With rev-vdW-DF2//r²SCAN+rVV10, we obtain for the etch step (*Si)2SiF2 + HCl(g) → (*Si)SiClF2 + *SiH (HCl breaking the Si-Si back bond; once the site has reacted with 1 F2) on F-terminated Si(100)-(2×1) (one F per dimer atom) (cell area 1.18 nm²) (remark: not checked against measurements) a reactant adsorption energy (negative if bound) of -0.18 eV and an E_rxn (product minus isolated reactants) of -0.68 eV.